a free-standing (001) film of 8 cation layers cut from polar orthorhombic (Pca21) HfO2, polar axis c, with 2 × (O replaced by 2 F) on each face per 26 Å² cell, faces named by its polarization as cut by HSE06 on r²SCAN+rVV10 geometries (remark: not checked against measurements) -> E(parent bulk) − E(monoclinic P21/c bulk) 72.4 meV per cation